Computed values

## Sc4In3N7 (I4/mmm), -0.5% biaxial strain in the (001) plane
DFT-PBEsol results
m_e*: 0.28 m_0

## Al3As7Ga4 (R3)
SOGGA results
m_e*: 0.07 m_0